formula; symmetry; system; method; remark; result
amorphous In-Ga-Zn-O (In:Ga:Zn = 3:1:2); -; "O atom (bonded to 2 In and 2 Zn; 3.67 Å from the defect) at an O vacancy (charge 0; the missing O was bonded to 2 In and 2 Zn; nearest metals Zn at 1.7 Å, In at 2.0 Å, Zn at 2.3 Å, In at 2.5 Å and In at 3.2 Å)"; LAK on r²SCAN geometries; "such values missed their lab check; a learned potential made the glass; it may ionize in a larger cell"; C_Q (e²qQ/h) of ¹⁷O 2.84 MHz
gaseous BaCp2; -; -; PBE0-D3(BJ); -; "dipole moment of the molecule, μ 4.17 D; HOMO level -5.87 eV; calculated H-L gap 4.83 eV; zero-point correction 433.9 kJ/mol; standard entropy S° at 298 K 444 J/(mol K); harmonic frequency of the strongest IR band 765 cm-1"
Zr3O; R-3c, rhombohedral; r2SCAN structure; LAK; -; "(ρ₀λ)_a, constant mean free path 55.2 ×10⁻¹⁶ Ω m²; resistivity–mean free path product for transport along c, constant-λ approximation 21.6 ×10⁻¹⁶ Ω m²; ρλ product (constant mean free path, from the direction-averaged conductivity) 36.4 ×10⁻¹⁶ Ω m²"
hydrogen transfer from H2O* to the Sc/Si-terminated ScSi(010) surface (c < a < b axis convention) to give OH* and H*; -; -; optB88-vdW//rev-vdW-DF2; the same calculation in rev-vdW-DF2 missed its lab check; "forward activation barrier from the adsorbed reactant 0.51 eV; apparent activation energy relative to the gas-phase reactant -0.36 eV"
clean (0001) surface of ruthenium; -; "tricarbonyl(trimethylenemethane)ruthenium adsorbed on a full inhibitor layer of benzenethiol (bound by PhSH → C6H5* + S* + ½ H2; 1.9 per nm²), less one molecule per cell,, 1.57 nm² cell, gas at 10 Pa"; transition-state theory on rev-vdW-DF2//r²SCAN+rVV10; "not checked against measurements; with estimated vibrations"; log10 of the equilibrium site occupancy (fraction of sites) by the intact molecule at 250 °C, neglecting reactions 0.0
amorphous In-Ga oxide (In:Ga = 3:1); -; "O atom (bonded to 3 In and 1 Ga; 2.97 Å from the defect) at interstitial H (charge -1; as a hydroxyl; nearest metals Ga at 2.4 Å, Ga at 2.5 Å, In at 2.7 Å, Ga at 2.8 Å and In at 3.0 Å)"; HSE06 on r²SCAN geometries; "such values missed their lab check; a learned potential made the glass; it may ionize in a larger cell; metals trap two of the electrons, and in HSE06 such forms are almost never as stable as charge +1; includes a lasting rearrangement of the glass"; C_Q (e²qQ/h) of ¹⁷O -2.83 MHz
amorphous In2O3; -; "O atom (bonded to 3 In; 3.01 Å from the defect) at an O vacancy (charge +2; the missing O was bonded to 3 In; nearest metals In at 2.5 Å, In at 2.7 Å, In at 2.8 Å, In at 2.9 Å and In at 3.6 Å)"; r2SCAN; "not checked against measurements; a learned potential made the glass; without the cell's charged background, about 0.2 eV higher per unit of positive charge; with the core hole its sign may differ"; "initial-state O 1s core-level binding energy shift relative to the O average in the defect-free film 0.32 eV; initial-state O 1s core-level shift (CLS) from the same atom's binding energy in the pristine structure 0.26 eV"
diamond cubic elemental silicon; -; platinum-sodium pair (Pt_Si–Na_i), net spin 1 μB at charge +2 and 0 μB at charge +1; DD-r²SCAN; "the spin is unsure; the pair isn't bound at some charges"; "(2+/+) level relative to the valence band maximum 0.03 eV; (2+/+) level's depth below the conduction band minimum 1.12 eV"
Si–Si scission by aqueous HF/H3O⁺ in Si(SiH3)(OH)2-SiH3 (Si cluster model); -; 3 further explicit waters, etchant at 1 mol/L, its parts already together, associative path; B3LYP-D4/C-PCM; this method missed its lab check; free-energy increase ΔG at 25 °C between the two states identified by ωB97M-V as setting the barrier 102.4 kJ/mol
Al-terminated θ-CuAl2(001) with one Cu atom 1.0 Å below the surface replaced by S; -; S relaxes off the site; RPBE on rescaled rev-vdW-DF2 geometries; "the same calculation in rev-vdW-DF2 missed its lab check on pure metals; reference state: a host atom moved far off its site"; ΔE_seg (this site minus the equivalent site at 3.5 Å depth) -2.39 eV
hafnium metal; P63/mmc, hexagonal; hydrogen interstitial (H_i), most stable site, H taken from H2 gas; RPBE on rescaled r²SCAN geometries; -; "solution energy without ZPE correction -0.22 eV; impurity solution energy after r2SCAN zero-point correction -0.11 eV"
Σ57 (227)[1-10] symmetric tilt grain boundary in CsCl-type RhAl; -; -; RPBE; not checked against measurements; grain-boundary energy, γGB 1.317 J m⁻²